Calculated properties

relaxed Si0.25Ge0.75(001) capped with SiO2, Ge atom (bonded to 1 Si at 2.40 Å and 2 Ge at 2.52 to 2.54 Å; 0.0 Å from the defect's centre; 0.3 Å into the Si0.25Ge0.75 from the interface) at a Ge dangling bond (backed by two Ge and one Si) (charge -1; 0.3 Å into the Si0.25Ge0.75 from the interface) in a stack | HSE06 ΔSCF (remark: atoms' shifts narrowly missed their lab check; one small model of the interface; the alloy is an ordered stand-in) | defect-induced shift in the Ge 2p binding energy of the same atom -1.41 eV
Si2Cl6/wz-ZnO(10-10) (clean), 0.75 intact molecules per nm² | r²SCAN+rVV10 (remark: at best metastable, as a reacted form is lower in r2SCAN+rVV10) | shortest adsorbate–surface Cl–Zn distance 2.31 Å | shortest adsorbate–surface Si–O distance 1.67 Å | largest Si-Cl bond length change upon adsorption 0.338 Å | largest-magnitude change in Si-Si bond length on adsorption (signed) 0.082 Å
AbbA BccB-stacked parallel GaSe bilayer, 8 GPa out-of-plane compression, bottom-to-top site notation, anions capitalized | optB86b-vdW (remark: not checked against measurements) | Δφ (electrostatic potential in vacuum, above minus below) -61.8 mV | interlayer shear mode of rigid layers 32.0 1/cm | rigid-layer compressional mode frequency 56.5 1/cm | mean on-site electrostatic potential of the top layer with respect to that of the bottom layer -63.6 mV
a-InZnO (In:Zn = 2:1), O atom (bonded to 3 In and 1 Zn; 3.60 Å from the defect) at an O vacancy holding one H (charge +1; as H on metal; the missing O was bonded to 3 In; nearest metals In at 1.7 Å, In at 2.0 Å, In at 3.3 Å, Zn at 3.5 Å and In at 3.6 Å) | r²SCAN (remark: such values missed their lab check; a learned potential made the glass; includes a lasting rearrangement of the glass) | ¹⁷O NMR quadrupolar coupling parameter C_Q -2.46 MHz | η (EFG) 0.31